Simulation summary

2H-WSe2 in P63/mmc, Cl on Se's site next to a vacancy of Se, 2H polytype, at the measured lattice, charge +1, atom: Se with 3 W at 2.52 to 2.53 Å and 1 Cl at 3.25 Å, 3.2 Å from the defect by r2SCAN meta-GGA → Bader charge of Se (ground state) -0.51 e, change in the Bader charge of Se (from the perfect crystal) 0.03 e